DFT results

Mg2Ir2Sn (No. 127)
functional: r²SCAN
shear modulus μ: 39 GPa
tensile modulus: 106 GPa

ordered Ga0.8Al0.2N (No. 186)
functional: r²SCAN
heat of formation: -0.84 eV atom⁻¹

calcium silicon nitride (CaSiN2) (No. 46)
functional: r2SCANh
calculated smallest valence-to-conduction band separation at the same k-point: 3.38 eV
crystal density: 3.24 g/cm3
energy relative to competing phases: 109 meV/atom
experiment: CaSiN2 (orthorhombic, Pbca): optical gap = 4.16 eV (approximate value, diffuse reflection spectrum)

BaEr2Se4 (No. 62)
functional: HSEsol
heat of formation: -2.26 eV atom⁻¹